First-principles data

We ran r²SCAN+rVV10 on Mg-doped monoclinic HfO<sub>2</sub> (P21/c) with Mg on 9.38% of cation sites and charge-compensating vacancies on 4.69% of O sites (no applied stress, one SQS realization with cell contents Hf<sub>29</sub>Mg<sub>3</sub>O<sub>61</sub>) (remark: not checked against measurements) and found that its energy relative to the polar Pca21 phase is -35.8 meV per formula unit.

When oxygen vacancy in amorphous indium–gallium–zinc oxide (In:Ga:Zn atomic ratio 2:3:1) (model 4 (174 atoms/cell), Fermi level at E<sub>C</sub>, reservoir ½O<sub>2</sub>) is calculated with HSE (remark: a learned potential made the glass; not checked against measurements; corrected for the glass's own relaxation), the lowest formation energy plus long-range migration barrier (charge +2) is 3.58 eV.

We ran ωB97M-V//r²SCAN+rVV10 on SiCl<sub>2</sub>/a-Al<sub>2</sub>O<sub>3</sub> with 7.2 surface OH groups per nm² (coverage 0.90 per nm², reacted: SiOHCl2 (with OH from the surface, on Al)) (remark: not checked against measurements; one small patch, and a learned potential made the glass; the surface is metastable, as it has a lower form; other products may be lower) and found that its reactive adsorption energy from the gas (negative if exothermic) is -1.84 eV.

When adsorbed atomic H on the (111) surface of Pt [Fm-3m] (unreconstructed, with the B step (close-packed, with a triangular microfacet), on the vicinal (332) surface with terraces 12.8 Å wide, one H per 8.3 Å of step, with H in the terrace's middle, bonded to 2 Pt of the terrace) is calculated with GGA-PBEsol, the height above the unrelaxed terrace is 1.13 Å and the shortest H-Pt distance is 1.76 Å.

We ran r²SCAN+rVV10 on a suspended 6-cation-layer-thick membrane cut parallel to the (101) plane of polar orthorhombic HfO<sub>2</sub> (Pmn2_1) (indexed on a 3.4 × 5.1 × 3.8 Å cell, 1×2 cell, with 1 × (O²⁻ added on the positive face and O²⁻ taken off on the negative face) per 52 Å² cell) (remark: not checked against measurements; includes the effect of the field from its faces' net charge; it may have no barrier to the lower form; rough, as the bare film leaves this phase; only metastable) and found that its energy change from the bare film (per pair of charges put on the faces, negative if favorable) is 3.734 eV.

When a Ga atom (bonded to 4 O; to 5 O without the defect; 2.27 Å from the defect) at an O vacancy (charge +2; the missing O was bonded to 1 Ga and 3 Zn; nearest metals Zn at 2.1 Å, Ga at 2.3 Å, Zn at 2.5 Å, Zn at 2.6 Å and Zn at 3.1 Å) in amorphous multicomponent oxide with In, Ga and Zn cations in a mole ratio of 1:3:6 is calculated with HSE06 on r²SCAN geometries (remark: such values missed their lab check; a learned potential made the glass; includes a lasting rearrangement of the glass), the quadrupole coupling C_Q of ⁷¹Ga is 13.5 MHz.

We ran r²SCAN+rVV10 on single Bi atom on freestanding pristine monolayer InSe (at the first-order saddle point of the penetration path) and found that its distance from the sheet's mid-plane is 0.64 Å, its Bader charge of Bi is 0.07 e, its Hirshfeld moment of Bi is 0.47 μB, its net spin moment is 1 μB, its shortest Bi-Se distance is 2.69 Å and its shortest Bi-In distance is 2.96 Å.

When monolayer MoS<sub>2</sub> + 11.5 Cl/nm² adsorbed (surface area of 1.40 nm² per cell) is calculated with r²SCAN+rVV10 (remark: a rebuilt layer, which a real surface needn't reach; from a provisional projection), the mean ICOHP of the intact back bonds to Mo before the modification (surface S bonded to 1 Cl of the added atoms) is -3.46 eV and the mean ICOHP of the intact back bonds to Mo after the modification (surface S bonded to 1 Cl of the added atoms) is -3.39 eV.

When Pca2₁ ZrO<sub>2</sub> with 12.5% Er on cation sites, compensated by vacancies on 3.12% of O sites (stress-free, one Zr<sub>28</sub>Er<sub>4</sub>O<sub>62</sub> SQS, monodomain, 1 = long axis, 3 = polarization direction with fluorite as the nonpolar reference) is calculated with r²SCAN (remark: not checked against measurements; a more distorted form of the stress-free polar phase is lower), the elastic constant C44 is 71 GPa, the elastic constant C55 is 66 GPa and the elastic constant C66 is 97 GPa.

When an In atom (with a share of the trapped electrons; neighbours O at 2.20, 2.21 and 2.23 Å; H at 2.44 Å; nearest metal In at 2.96 Å; 1.91 Å from the defect) at an O vacancy holding one H (charge -1; as H on metal; the missing O was bonded to 4 In; nearest metals In at 1.9 Å, In at 2.2 Å, In at 2.3 Å, In at 2.7 Å and Zn at 2.9 Å) in amorphous In-Zn-O with In:Zn = 1:2 is calculated with HSE06 on r²SCAN geometries (remark: such values missed their lab check, which had only other elements; a learned potential made the glass; it may ionize in a larger cell; metals trap two of the electrons, and in HSE06 such forms are almost never as stable as charge +1), the quadrupole coupling C_Q of ¹¹⁵In is 295 MHz and the field-gradient asymmetry η is 0.86.

We ran HSE on one added water molecule (whole or as two hydroxyls) in amorphous In-Zn oxide (In:Zn = 5:1) (at a site beside a void where it rests at charge 0 as two hydroxyls, with O bonded to In at 2.17 Å, In at 2.30 Å, In at 2.34 Å, and O bonded to In at 2.17 Å, In at 2.32 Å, In at 2.58 Å, Fermi level at the conduction band minimum, against water vapour) (remark: a learned potential made the glass; not checked against measurements, and a related check on crystals missed; without dispersion; one site in one model) and found that its formation energy (charge 0) is -0.95 eV.

We ran PBE0-D3(BJ)//ωB97X-D3(BJ) on the gas-phase dissociative electron attachment e⁻ + BCl3(NMe3) → BCl2(NMe3) + Cl⁻ (remark: not checked against measurements) and found that its thermochemical threshold energy at 0 K is 1.32 eV.